DFT results

Within r²SCAN, AlB$_2$P$_2$Sb [P3m1, trigonal] is found to have a formation energy from the elements of -0.07 eV per atom. Within r²SCAN, ZnSe [P6$_3$mc, hexagonal] (initial symmetry P63mc, configuration 1) is found to have a formation energy from the elements of -0.85 eV per atom. In experiments on ZnSe (zincblende, F-43m), the formation enthalpy is -163.2 kJ/mol (300 K). InSeF [C2/m, monoclinic] was studied in rev-vdW-DF2, where its formation energy from the elements equals -1.39 eV per atom. Al$_7$NSb$_6$ [I-4m2, tetragonal] was studied in GGA-PBEsol, where its formation energy from the elements equals -0.07 eV per atom.